DLPNO-CCSD(T)/CBS//B3LYP-D4 plus ωB97M-V/SMD solvation predicts that Si–Si bond rupture in aqueous medium with HF2⁻ as the etching species (silicon represented by the cluster SiH2(SiH3)–SiH3) (plus 2 explicit H2O, etchant conc. 1 M, proceeding associatively on a path other than the lowest found) (remark: this method missed its lab check) has a Gibbs free energy barrier at 25 °C (largest rise from the reactants or any preceding minimum) of 120.6 kJ/mol.
hybrid DFT (HSE06) predicts that a beryllium atom occupying a silicon lattice site (Be_Si) in zircon (ZrSiO4) has a ZPL energy for electron capture by the -1 charge state of 4.88 eV, a lattice reorganization energy λ (e⁻ capture, initial q = -1) of 1.50 eV, an average phonon energy ⟨ħω⟩ for electron trapping at a defect of charge -1 of 64 meV, a Huang–Rhys factor (lower bound) for electron capture in the -1 charge state of 23.3, a classical barrier for nonradiative electron capture in the -1 charge state of 1.89 eV and a peak emission energy Eem for electron capture at charge -1 (if radiative) of 3.37 eV.
DFT (r2SCAN) gives Al2Pt in No. 225 (fluorite structure, uniaxial compression along [111], other stress components relaxed) (remark: past the first instability in r2SCAN) a change in volume when compressed to 20% strain of -8.5 %, a change in volume when compressed to 22% strain of -9.7 % and a change in volume when compressed to 24% strain of -10.5 %.
r2SCAN with HSE06 band edges gives Ta on Ga's site in Ga7AlAs8 in F-43m (an ordered alloy, on the 4a site with 4 As neighbours at a mean 2.46 Å, in the growth that favours it most, with chemical potentials relative to the elements of -0.51 eV for Ta and -0.14 eV for Ga) (remark: not checked against measurements) an energy of formation for net charge +2 with the electron chemical potential at the VBM of 1.79 eV, an energy of formation for net charge +1 with the electron chemical potential at the VBM of 2.03 eV, an energy of formation for net charge 0 with the electron chemical potential at the VBM of 2.63 eV, an energy of formation for net charge -2 with the electron chemical potential at the VBM of 6.59 eV and a defect formation enthalpy with the Fermi energy at midgap of 2.63 eV.
DFT-PBEsol predicts that the Pd_4 cluster on a 1T-SnS2 monolayer (non-reacted adsorption configuration) (remark: the same calculation in r2SCAN+rVV10 missed its lab check; rests on an intact structure that is metastable against reacting with the surface; the flat form isn't level) has an energy difference between heaped or upright and flat-lying structures (former minus latter) of 1.46 eV.
r2SCAN+rVV10 gives a parallel bilayer of MgBr2 sliding from AbC AbC to AbC BcA stacking (stacking written from the bottom layer up, anion sites capitalized) (remark: not checked against measurements) an interlayer binding energy in AbC AbC stacking of 11.03 meV/Å^2, an energy barrier for sliding out of AbC AbC stacking of 11.23 meV per unit cell, an area-normalised sliding barrier from the AbC AbC stacking of 0.888 meV/Å^2, a sliding barrier out of AbC BcA stacking of 10.31 meV per unit cell and a peak interlayer shear stress out of AbC AbC stacking of 203 MPa.
hybrid DFT (HSE06) predicts that interstitial carbon near the 4H-SiC(11-20)/SiO2 interface (depth 6.3 Å in 4H-SiC (interface 2), coordination 1C+2Si for q = +2, 1C+3Si for q = -2) (remark: one site in one model; this method missed its lab check) has a position of the -1/-2 charge transition level relative to the valence-band maximum of 4H-SiC of 2.79 eV, a -1/-2 transition level below the CBM of 4H-SiC of 0.34 eV, a (-1/-2) charge transition level above the VBM of amorphous SiO2 of 4.92 eV and an Ec − E(-1/-2), amorphous SiO2 of 2.55 eV.
a mean-field microkinetic model on RPBE//rev-vdW-DF2 (worse than guessing on published processes) predicts that the (MeCp)Ir(CHD)–purge–O2–purge sequence for thermal ALD of Ir on Ir(211) (doses: 10 Pa for 2 s then 100 Pa for 10 s, with 5 s purges, chd: 1,3-cyclohexadiene) (remark: this model missed its lab check; every site acts as a step edge in the model; the precursor already loosens a ligand as it lands; the model has no sink for the precursor's carbon, so any that stays limits growth; crowding rests on a rough rule; etching, with solid C favoured; that may be false, as this functional puts deposition too far uphill; etching may be this functional's error) has a net areal density of Ir atoms added per cycle at 100 °C of -0.42 atoms/nm² and a net areal density of Ir atoms added per cycle at 200 °C of -7.7 atoms/nm².
r2SCAN on HSE06 geometries gives a complex of a lanthanum atom occupying a hafnium lattice site and a lanthanum atom occupying a hafnium lattice site (La_Hf–La_Hf) in monoclinic HfO2 in No. 14 (charge -1, spin 1/2, about C1 symmetry, nucleus: La with 7 O at 2.24 to 2.44 Å, part of the defect, 4.36 Å from the atom with the most spin) (remark: this charge is never the stable one) a ∫(ρ↑ − ρ↓) dV over the atom's Voronoi cell of 0.002 electrons.
optB88-vdW//rev-vdW-DF2 predicts that the reaction 2 Ni(PF3)4(g) + 3/2 [Al(N(CH3)2)3]2(g) → Ni2Al3(s) + 8 PF3(g) + 9 CH3NCH2(g) + 9/2 H2(g) (remark: this method missed its lab check, putting depositions too far uphill) has an electronic reaction energy ΔEr of 17.16 eV, a Gibbs free energy of reaction at 200 °C and 1 bar partial pressure of each gas of 1.42 eV, a Gibbs free energy of reaction at 300 °C and 1 bar partial pressure of each gas of -1.40 eV and a Gibbs free energy of reaction at 400 °C and 1 bar partial pressure of each gas of -4.20 eV.
rev-vdW-DF2//r2SCAN+rVV10 gives the removal of one surface atom as NH3(g) on AlN(0001), with OH on three in four of the top Al atoms and H2O on the rest, after adsorbing 1.0 HF per nm² (1.00 nm² cell) (remark: not checked against measurements; a rebuilt layer, which a real surface needn't reach; an upper bound; the polar slab has an unscreened field; the starting surface has a lower form) a removal energy at the easiest site found, with any ligands taken from the surface of 1.00 eV.
RPBE//rev-vdW-DF2 predicts that the Al(acac)(CH3)2* → Al(acac)(CH3)* + CH3* step on platinum (111) (acac: acetylacetonate) (remark: a bond is so stretched that an adsorbate may be little more than its pieces; the reactant is unbound in this method, so this means little) has a reaction barrier measured from the adsorbed reactant of 0.16 eV.
DFT (r2SCAN) gives an O atom (bonded to 4 Zn; 3.66 Å from the defect) at interstitial H (charge -1; as a hydroxyl; nearest metals Zn at 2.2 Å, Zn at 2.3 Å, Zn at 2.3 Å, Zn at 2.4 Å and Zn at 2.5 Å) in amorphous Ga-Zn mixed oxide with a molar Ga-to-Zn ratio of 1:5 (remark: such values missed their lab check; a learned potential made the glass; it may ionize in a larger cell; metals trap two of the electrons, and in HSE06 such forms are almost never as stable as charge +1) a ¹⁷O quadrupolar coupling constant C_Q of 2.03 MHz and an EFG asymmetry parameter η of 0.48.
ωB97M-V//ωB97X-D3(BJ) gives the reactant complex of the gas-phase protolysis TiCp(OH)2Cl + H2O → TiCp(OH)3 + HCl (singlet) (remark: not checked against measurements) an enthalpy at 298 K with respect to the infinitely separated reactants of -32.3 kJ/mol.
r2SCAN-D4//ωB97X-D3(BJ) predicts that the pre-reactive complex in the gas-phase reaction of YCl3 with (CH3)3CNH2 forming Y((CH3)3CNH)Cl2 and HCl (singlet spin state) (remark: not checked against measurements) has an enthalpy at 298 K with respect to the infinitely separated reactants of -161.7 kJ/mol.
PBEsol on HSE06 geometries gives a complex of a nitrogen atom occupying an oxygen lattice site and a nitrogen atom occupying an oxygen lattice site (N_O–N_O) in ZnGaInO4 in No. 10 (Ga and Zn ordered in rows, charge +1, spin 1/2, on the O site with 2 Ga and 2 Zn at a mean 1.99 Å and the O site with 2 Ga and 2 Zn at a mean 1.99 Å, about C2h symmetry, nucleus: Ga with 5 O at 1.88 to 2.16 Å, 3.55 Å from the atom with the most spin, mean of 4 alike) (remark: the isotropic part lacks core polarization) an isotropic hf interaction constant a of ⁶⁹Ga of -3.53 MHz and a b(⁶⁹Ga) (axial hf term, A∥ = a + 2b) of 0.32 MHz.
RPBE//r2SCAN+rVV10 predicts that the GaAs(110) surface carrying 8.9 adsorbed hydrogen atoms per nm², with no adsorbates beforehand (periodic surface cell, 1.35 nm² in area) (remark: r2SCAN+rVV10 missed its lab check on level shifts) has a ΔE_vac vs. the unmodified surface (referenced to the potential deep in the slab) of -0.11 eV.
DFT (r2SCAN) gives an O atom (bonded to 2 In and 2 Zn; 2.61 Å from the defect) at interstitial H (charge -1; as a hydroxyl; nearest metals Ga at 2.3 Å, Zn at 2.6 Å, Ga at 2.6 Å, In at 2.8 Å and In at 2.8 Å) in amorphous In-Ga-Zn oxide (In:Ga:Zn = 2:1:3) (remark: such values missed their lab check; a learned potential made the glass; metals trap two of the electrons, and in HSE06 such forms are almost never as stable as charge +1; includes a lasting rearrangement of the glass) a ¹⁷O quadrupolar coupling constant C_Q of 0.84 MHz and an EFG asymmetry parameter η of 0.81.
r2SCAN on r2SCAN+rVV10 geometries gives the reaction Si-O + H2S → Si-SH + H-O of one molecule with one Si-O bond in amorphous Si2N2O (lowest found in a search over such bonds) (remark: barely checked against measurements; a learned potential made the glass; probably about 0.2 eV too low, to judge by coupled cluster on molecules; the attacked bond doesn't fully break) an energy of the activated complex relative to the free gas and the bare glass of 1.08 eV.
r2SCAN+rVV10 predicts that the band of the bend of OH bonded to three Ti (6 modes per cell) at the reacting site before the step O-H* + MoO2Cl2 → O-MoO2Cl* + HCl on TiN(111) capped by a complete O layer occupying the sites the next N layer would take, one O in three bearing H (computational cell 0.9 nm² in area) (remark: not checked against measurements; an idealized termination; less sure, as it couples to atoms that were held) has a per-cell infrared absorption intensity for light polarized normal to the surface of 0.4 km/mol.
DFT (r2SCAN) predicts that a complex of a zinc atom occupying a gallium lattice site and a manganese atom occupying a gallium lattice site (Zn_Ga–Mn_Ga) in GaN (ground-state structure at each charge state q) (remark: not checked against measurements) has a relaxation volume in charge state 0 of 0.8 Å3, a dE_f/dε for biaxial strain in the (001) plane, tension positive, q = 0 of -51 meV/%, a rate of change of the formation energy with uniaxial-stress tensile strain along [100], q = 0, lowest value over orientations of -54 meV/% and a strain derivative of the defect formation energy for uniaxial stress along [100] (tensile strain positive), charge state 0, maximum over defect orientations of 1 meV/%.
rev-vdW-DF2 predicts that a cyclopentadienyl adlayer on Al-terminated NiAl(100) (slab area 1.49 × 10⁻¹⁴ cm² per cell) has a work function of the adsorbate-covered surface at 0.7 per nm² of 4.03 eV, a Bader net charge per adsorbed species (mean) at 0.7/nm² of -2.02 e, a work function of the adsorbate-covered surface at 1.3 per nm² of 3.90 eV, a Bader net charge per adsorbed species (mean) at 1.3/nm² of -2.02 e, a work function of the adsorbate-covered surface at 2.0 per nm² of 3.79 eV and a Bader net charge per adsorbed species (mean) at 2.0/nm² of -2.02 e.
DFT-PBEsol predicts that Au on Mo's site at the ⟨100⟩ edge dislocation in Mo in Im-3m (Burgers vector ⟨100⟩, line along ⟨011⟩, glide plane (011), one defect per 8.9 Å of line) has an Au nearest-neighbour distance at the dislocation core of 2.85 Å, a Löwdin atomic charge of Au at the dislocation core of 0.51 e, a distance of the lowest-energy site from the dislocation core centre of 3.1 Å and a percentage excess in Voronoi volume at its preferred site in the pristine core of 18.1 %.
r2SCAN on r2SCAN+rVV10 geometries predicts that a Cl atom (in Cl4Ta; bonded to Ta) of reacted TaCl5 (split into Cl4Ta (on Ga and O) and Cl (on Ga)) on clean β-Ga2O3(010) slab (coverage 0.73 × 10¹⁴ cm⁻²) (remark: the surface is metastable, as it has a lower form; other products may be lower) has a Cl Bader charge (ground state) of -0.56 e, a final-state Bader charge of Cl, including the core-hole charge of 0.10 e and a Bader electrons gained by the adsorbate upon core-hole creation (overestimates the charge transfer) of 0.36.
transition-state theory on RPBE//r2SCAN+rVV10 gives the etch step *TaOF2 + *F → TaOF3(g) (the Ta is an adatom, and takes F from the terrace) on Ta(110) with 7.3 F per nm² on its terrace (1.23 nm² cell) (remark: not checked against measurements; the products lie above the transition state; the saddle may be that of another motion) a log10(k/s⁻¹) for barrier crossing at 25 °C of 4.7, a log10(k/s⁻¹) for barrier crossing at 250 °C of 8.2 and a log10(k/s⁻¹) for barrier crossing at 600 °C of 10.1.
DFT (r2SCAN) predicts that 4H-SiC (P63mc) with In on 0.781% of the Si sites (3.8×10²⁰ cm⁻³) (periodic array of neutral dopants, site beside 4 C (hexagonal), at the undoped r2SCAN lattice, site symmetry 3m, no spin-orbit coupling) (remark: not checked against measurements; another form is close in energy, and other methods may prefer it; its carriers are neither clearly free nor bound; the valence band edge is ill-defined) has a calculated mean energy of the minority-spin in-gap impurity band above the valence band maximum of 0.10 eV, a calculated lower edge of the minority-spin impurity band in the gap relative to the VBM of -0.02 eV, a calculated in-gap impurity band (IB) upper edge for minority spin (VBM = 0) of 0.17 eV, an in-gap impurity band (IB) occupancy for minority spin of 41 %, a dopant (In) contribution to the spin-minority defect band in the gap of 10 % and a contribution of the atoms neighboring In to the minority-spin in-gap impurity band of 25 %.
RPBE on rescaled rev-vdW-DF2 geometries gives Zn substituted for one N atom 0.8 Å below the N-terminated ε-TaN(10-11) surface (zinc relaxes away from the ideal site) (remark: the same calculation in rev-vdW-DF2 missed its lab check on pure metals) a ΔE_sub for Zn replacing N, bulk Zn and gas-phase NH3 − 3/2 H2 references of 1.05 eV and a seg. energy (ref. like site at depth 4.8 Å, negative favors this site) of -5.78 eV.
a mean-field microkinetic model on r2SCAN+rVV10//rev-vdW-DF2 (worse than guessing on published processes) gives thermal ALD of Ti5Si3 on Si/Ti-terminated Ti5Si3(0001) from Ti(CH3)2Cp2, then SiCl4, then H2 (doses: 10 Pa for 2 s then 100 Pa for 10 s then 100 Pa for 10 s, with 5 s purges) (remark: this model missed its lab check; the model has no sink for the precursor's carbon, so any that stays limits growth; some by-products' volatility is assumed; no growth of Ti5Si3, with solid TiC favoured; that may be false, as this functional puts deposition too far uphill) a net areal density of Si atoms added per cycle at 200 °C of -0.020 atoms/nm² and a net areal density of Ti atoms added per cycle at 200 °C of -0.034 atoms/nm².
RPBE predicts that a substitutional chlorine impurity at the Σ5 (310)[001] symmetric tilt grain boundary in face-centered cubic copper (40-site bicrystal, 3.6 Å wide at its narrowest, GBs every 12 Å, one Cl atom per 0.20 nm² of GB, strained along the GB normal at 0 K with lateral lattice constants fixed, ε = 0 at the pristine bicrystal length, positive = tensile) has a normal stress under 0% tensile strain of -4.8 GPa, a normal stress under 3% tensile strain of -0.6 GPa, a normal stress under 6% tensile strain of 2.9 GPa, a normal stress under 9% tensile strain of 5.5 GPa, a normal stress under 9.75% tensile strain of 5.9 GPa and a normal stress under 10.5% tensile strain of 5.2 GPa.
optB86b-vdW on r2SCAN geometries predicts that rhodium diffusion by exchange with a vacancy in WSi2 in No. 139 (on the W sublattice, in a pair with one W vacancy) (remark: the same calculation in r2SCAN missed its lab check; may not be converged with the cell's size; an upper bound) has a Q at fixed vacancy concentration of 6.12 eV.
r2SCAN+rVV10 predicts that a slab model of the tetragonal Hf0.5Zr0.5O2 (101) surface (P42/nmc, free-standing, 6 cation layers) (indexed on a 3.6 × 3.6 × 5.2 Å cell, Hf and Zr in alternate planes, bare, 2 In for Hf and 1 O vacancy per 45 Å² cell, dopants in the second cation layer) (remark: not checked against measurements; the doped film is only metastable) has a mean doping-induced bond-vector change in cation layer 1 from the dopant-side face of 0.51 Å, a mean doping-induced bond-vector change in cation layer 2 from the dopant-side face of 0.32 Å, a mean doping-induced bond-vector change in cation layer 3 from the dopant-side face of 0.10 Å, a mean doping-induced bond-vector change in cation layer 4 from the dopant-side face of 0.02 Å, a mean doping-induced bond-vector change in cation layer 5 from the dopant-side face of 0.01 Å and a mean doping-induced bond-vector change in cation layer 6 from the dopant-side face of 0.01 Å.
harmonic transition-state theory on optB88-vdW//rev-vdW-DF2 predicts that the reaction Rh(acac)3* → Rh(CH3C(O)CHC(CH2)O)(acac)2* + H* on Rh(211) precovered with 5.6 CO per nm² (1.78 nm² cell, acac: acetylacetonate) (remark: the same calculation in rev-vdW-DF2 missed its lab check on clean surfaces' barriers; may be too fast, as any rise to the separated fragments isn't counted) has a log10 k_fwd (s⁻¹) at 200 °C of 7.3, a log10 k_fwd (s⁻¹) at 300 °C of 8.2 and a log10 k_fwd (s⁻¹) at 400 °C of 8.9.